At the HSE06 level, a neutral Bi vacancy in Bi2AsSe in R-3m (28-atom cell) shows a density of states N(E) averaged over approximately EF ± 0.4 eV of 0.382 states/eV per atom.
According to HSE06, a neutral missing copper atom in tetragonal Sc3HfCu2 in P4/mmm, No. 123 (24-atom cell, from the pure elements) (remark: doubtful: it includes the strain energy of another functional's geometry) has a formation enthalpy of 1.31 eV.